TASK gives AgInSnTe4 [I-4] (remark: doubtful) an average electron effective mass of 0.18 mₑ.
hybrid DFT (HSE06) gives AlW2Mo5 [I4/mmm] a V/N of 15.4 A^3/atom.
HISS gives TaPd2 [Immm] a computed band gap of 0.00 eV.
optPBE-vdW gives orthorhombic Ti₂TaGe₂Si₄ [C222] an E_form of -0.36 eV per atom.